Computed values

Task: estimate the DFT-r2SCAN result for monoclinic BaCaIr2O8 [C2] (remark: doubtful: the cell's symmetry or starting geometry may have kept it from a lower structure).
Answer: lattice parameter a 7.276 Å, b lattice parameter 9.126 Å and β (conventional cell) 115.0 degrees

Q: What does DFT (LDA) give for tetragonal YNbO4 [I4_1/amd] (remark: doubtful: it includes the strain energy of another functional's geometry)?
A: The formation energy from the elements is -3.54 eV atom⁻¹.

Task: estimate the DFT (LDA) result for the Pd(Ga) defect in β-GaSe [P6_3/mmc] (1/16 substitution) (remark: doubtful: it includes the strain energy of another functional's geometry).
Answer: energy of substitution 1.68 eV

Task: estimate the PBEsol+D3 result for NaAgTeI6 [R3].
Answer: formation energy from the elements -0.83 eV atom⁻¹

Task: estimate the DFT-HSE06 result for a neutral H interstitial in Hf3VO8 [C2/m] (36-atom cell) (remark: doubtful).
Answer: computed widest DOS gap near the Fermi level EF 1.687 eV

Task: estimate the DFT-r2SCAN result for Ge substituting for Ga in Sr3TaGa2O9 [P-3m1] (1 in 4).
Answer: energy of substitution -1.45 eV

Q: What does PET-OMat-S (machine-learned potential) give for monoclinic CdSnBeSe3 [P2_1/m]?
A: The B0 is 25 GPa.

Task: estimate the LAK result for an orthorhombic MgCd2SSe2(100) slab [Imm2] (film 12.6 angstroms in thickness) (remark: doubtful: it includes the strain energy of another functional's geometry).
Answer: surface energy γ 0.49 J/m2

Q: What does r2SCAN+rVV10 give for the Mg(Mn) defect (site 2 of 2) in rhombohedral CaMn2SnO6 [R3] (1/8 substitution)?
A: The computed occupied-unoccupied gap is 0.376 eV.

Task: estimate the HSE06+D3(BJ) result for an ultrathin sheet of rhombohedral SnHgSe2 [R3m] (1L).
Answer: computed E_gap 0.89 eV

Q: What does DFT-r2SCAN give for a sheet of WReSe2S2?
A: The avg. NN distance rNN is 2.429 Å, the geometric thickness (center to center of the outermost atoms) is 3.424 Å, the lattice parameter a is 3.215 Å, the b lattice parameter is 5.652 Å, the average distance between S and its 3 nearest neighbours is 2.404 Å and the average distance between Se and its 3 nearest neighbours is 2.540 Å.

Task: estimate the DFT-PBEsol result for a tetragonal Zr2TiCu(110) slab [P4/mmm] (film 4.3 angstroms in thickness).
Answer: surface energy γ 1.66 J/m2

Task: estimate the DFT-r2SCAN result for tetragonal SrCa2Zn2 [I4/mmm].
Answer: near-Fermi-level density of states (DOS, window half-width ≈ 0.4 eV) 0.881 states/eV per atom

Q: What does PET-MAD-S 1.6 (machine-learned potential) give for tetragonal Fr2HgF2Cl2 [I4/mmm]?
A: The stiffness matrix element C44 is 20.44 GPa and the Poisson's ratio from the Hill-averaged bulk and shear moduli is 0.255.

Task: estimate the DFT (LDA) result for SbI3Cl8 [P-1].
Answer: computed widest DOS gap near the Fermi level EF 0.963 eV and computed occupied-unoccupied gap 0.963 eV

Q: What does DFT-HSE06 give for rhombohedral Hf3ZrC2N2 [R3m]?
A: The computed E_gap is 0.00 eV.